Calculated properties

At the GGA-PBEsol level, a sheet of W3Se5S (remark: doubtful: the cell and its end members may not have kept one structure) shows an energy of mixing from WSe2 and WS2 as such sheets of 0.168 meV/atom.
At the r2SCAN meta-GGA level, a sheet of W3SeS5 (remark: doubtful: it includes the strain energy of another functional's geometry) shows an energy of mixing from WSe2 and WS2 as such sheets of 0.403 meV/atom.
At the Stillinger-Weber (force field) level, a two-dimensional crystal of W3Se4S2 (remark: doubtful: the cell and its end members may not have kept one structure) shows an energy of mixing from WSe2 and WS2 as such sheets of 8.209 meV/atom.